First-principles data

| Compound | Space group | Functional | Result |
|---|---|---|---|
| Zr2Pt2GaSb | No. 122 | r²SCAN | zirconium electric field gradient (V_zz) -2.83 ×10²¹ V/m²; Zr quadrupolar asymmetry parameter η_Q 0.94; unsigned quadrupole coupling constant (QCC) of Zr 12.0 MHz; maximum zirconium nuclear quadrupole resonance (NQR) frequency 3.21 MHz; gallium electric field gradient (V_zz) -0.63 ×10²¹ V/m²; Ga quadrupolar asymmetry parameter η_Q 0.00 |
| RbTl2In3Cl6 | C2/m | r²SCAN+rVV10 | occupied In 5s band center relative to the valence band maximum -2.28 eV; 5p orbital population per In atom (occupied states) 0.8; 3p orbital population per Cl atom (occupied states) 5.5; occupied Cl 3p band center relative to the valence band maximum -2.76 eV |